When triclinic CaNiTe2O6 (space group P-1) is calculated with r2SCAN+U, the maximum local magnetic moment is 1.70 Bohr magnetons, the μ0M is 0.00 T and the energy by which FM order is favored over the best competing order is -1 meV per magnetic atom.
We ran r²SCAN on trigonal Eu2PBr2 (space group P-3m1) (remark: the magnetic order is undecided) and found that its net magnetization is 2.6 Bohr magnetons per atom.